Heusler Co2FeGe (Fm-3m) was studied in OFR2, where its calculated Eg equals 0.0 eV.
A Bi dopant on a Zr site (next to 6 N) in CHf2N3Zr2 (P3m1, no. 156) (substitution level 1/8) was studied in GGA-PBEsol, where its substitution energy equals 6.9 eV.
Within HSE, CrV4W3 (P4/mmm, no. 123) is found to have a calculated Eg of 0.0 eV.
Within r²SCAN, AuBaScTe3 (Cmcm, no. 63) is found to have an orientationally averaged effective hole mass (harmonic average) of 0.270 m_0.